Simulation summary

Formula  Space group  System  Method  Result
MgVO3  Cmcm  -1% uniaxial strain along [001]  HSE06  largest spin moment on one atom 0.783 μB; energy relative to the unstrained cell 0.944 meV/atom; uniaxial stress, positive in tension -2.192 GPa
LaAu2ZnAl  No. 119  -  r2SCAN  lattice constant a 4.293 Å; lattice constant c 11.39 Å; density 9.893 g/cm³; mean distance to the nearest neighbour 2.742 Å
YSc2AlN4  Cmmm  +1.2% biaxial strain in the (010) plane  PET-OMat-S (machine-learned potential)  volume 12 Å³/atom
CaPd3Au2  P6/mmm  -  PET-OMat-S (machine-learned potential)  bulk modulus 106 GPa